DFT results

compound & system & functional & remark & enthalpy of reaction at 298 K [kJ/mol] \\
\hline
gas-phase reaction Hf(CH3O)(MeCp)2(CH3) + cyclo[NHSiH2NHSiH2] → Hf(cyclo[NSiH2NHSiH2])(CH3O)(MeCp)2 + CH4 & second reactant: a molecular model of a silazane ring of two Si; surface modeled: silicon nitride & PW6B95-D3(BJ)//ωB97X-D3(BJ) & not checked against measurements; a structure keeps a stray imaginary mode & -133.6 \\